Calculated properties

compound & space group & system & theory & remark & result \\
\hline
Au₂SiSe₃ & Cmc2₁ & fixed Ag₂SiSe₃ cell & EV93 & - & hole mass (harmonic mean over directions) 0.895 m_e \\
Cu2CdTiSe4 & Fmm2 & - & DFT-HSE06 & - & calculated band gap 1.5 eV \\
BiO₂ (bismuth oxide) & P4₂/mnm & Imma symmetry before relaxation & DFT-HSE06 & - & density of states within about 0.4 eV of the Fermi level 0.266 states/eV per atom \\
AlGaBSb₃ & Cm & - & DFT-r2SCAN & - & energy of formation 0.0 eV per atom \\
Cu2GaAlO4 & P-3m1 & - & PET-MAD-S 1.6 (machine-learned potential) & - & volume 10 Å³ per atom \\
Ba₂Pt₂Pd₂Sb₃ (barium platinum palladium antimonide) & I4̄m2 & - & DFT-PBEsol & - & energy of formation -0.7 eV per atom \\
LiCa₂AgCl₆ (lithium calcium silver chloride) & R3 & external pressure of 2 GPa & N12 & - & volume 23 Å³ per atom \\
SnSe (tin selenide) & P2₁/m & - & r²SCAN+rVV10 & - & mean electron mass 0.19 electron masses \\
W₂VSnS₈ (tungsten vanadium tin sulfide) & P3m1 & - & r²SCAN+rVV10 & - & net moment 0.1 μB per atom \\
wolframite-type VInO₄ & - & biaxially strained by -1% in the (100) plane & HLE17 & doubtful & mean electron mass 3.14 electron masses \\
CoNi₂Ge₄ (cobalt nickel germanide) & R3̄m & - & DFT-r2SCAN & - & density of states within about 0.2 eV of the Fermi level 0.399 states/eV per atom \\
SrMgF₄ (strontium magnesium fluoride) & Cmcm & - & HSE06+BSE & - & binding energy of the lowest direct exciton 1.878 eV; energy of the lowest bright exciton 6.755 eV; refractive index at 589 nm with excitons 1.446 \\